Crystal & Space group & Case & Functional & Result \\
\hline
lithium gold lead nitride (LiAuPbN$_2$) & #115 & at the lattice parameters of LiAgPbN$_2$ & DFT (PBE) & DOS near E$_F$ (about ±0.2 eV) 0.280 states/eV per atom \\
tin lead silicide (Sn$_2$PbSi$_5$) & #6 & - & PET-OMat-S (machine-learned potential) & arithmetic mean of the Voigt and Reuss shear moduli 34.93 GPa; polycrystalline Young's modulus (Hill) 86.93 GPa \\